We ran r²SCAN on lead replacing magnesium (Pb_Mg) in Mg2Sc2Au3Zn [P-4m2] (1/8 substitution) and found that its substitution energy is 0.9 eV.
When phosphorus replacing antimony (P_Sb) (site 2 of 4) in In5AlAs2Sb4 [P1] (1/12 substitution) is calculated with LDA (remark: doubtful: it includes the strain energy of another functional's geometry), the substitution energy is -0.2 eV.